Compound & Space group & Functional & Computed minimum direct band gap [eV] & Computed fundamental gap including spin–orbit effects [eV] & Computed minimum direct band gap with spin-orbit coupling [eV] \\
\hline
ordered TlBr$_{0.25}$Cl$_{0.75}$ & #47 & HSE06 & 2.47 & 1.92 & 2.09 \\